First-principles data

## thermal ALD of Ir on Ir(111) using sequential pulses of Ir(acac)3, O2 and CH3OH, doses: 10 Pa for 2 s then 100 Pa for 10 s then 100 Pa for 10 s, with 5 s purges, acac: acetylacetonate
a mean-field microkinetic model on optB88-vdW//rev-vdW-DF2 (worse than guessing on published processes) results
remark: this model missed its lab check; the model has no sink for the precursor's carbon, so any that stays limits growth; etching; that may be false, as this functional puts deposition too far uphill; the outcome rests on a by-product's vapour pressure, which is very unsure; etching may be this functional's error
net Ir growth per cycle (400 °C): -2.1 atoms/nm²